1. Ba2CuO3 (Immm), (100) surface, 3.8 Å film: r²SCAN+rVV10 (remark: doubtful) density of states within about 0.2 eV of the Fermi energy 0.298 states/eV per atom
2. Zr5Fe4Rh (P4/mmm), (110) surface, 4.5 Å film: MACE-MPA-0 (machine-learned potential) γ_surf 1.6 J/m^2
3. Sr2Ir3PtGa4 (P-4m2), Si substituting for Ga (site 1 of 3), 1 in 16: BLYP density of states within about 0.4 eV of the Fermi energy 0.392 states/eV per atom
4. Ru₄VGe₃ (No. 139): HSE06 hybrid DFT net magnetic moment μ 0.1 μ_B/atom
5. AlAgSe₂ (No. 115): HSE06 hybrid DFT cell length a 3.941 Å, c-axis lattice parameter 6.359 Å, density ρ 4.923 g/cm3, average nearest-neighbour interatomic distance 2.474 Å, average distance between Se and its 4 nearest neighbours 2.536 Å; vs observed: AlAgSe2 (chalcopyrite, I-42d): density = 5.07 g/cm³ (X-ray)
6. Sn5Ge4Si3 (Cm), Tl substituting for Sn (next to 1 Ge and 3 Sn), 1 in 15: r2SCAN meta-GGA density of states within about 0.4 eV of the Fermi energy 0.143 states/eV per atom
7. Au3AgCu2 (P4/mmm): EAM (force field) average volume per atom 15 Å³ per atom
8. Y2InSn2 (P4/mbm): HISS calculated band gap 0.0 eV
9. ZnAl5S8 (F-43m), P substituting for S (next to 3 Al and 1 Zn), 1 in 32: r2SCAN meta-GGA (remark: doubtful) substitution energy 0.4 eV
10. CsIBrF (No. 139): r2SCAN meta-GGA m_e* 0.40 mₑ
11. CaMg11Pd (C2/m), neutral Ca vacancy, 52-atom cell: DFT (PBEsol) density of states within about 0.4 eV of the Fermi energy 0.481 states/eV per atom
12. BaInGe (P3m1), neutral Ge-on-In antisite, 27-atom cell, from the pure elements: DFT (PBEsol) defect formation energy 0.0 eV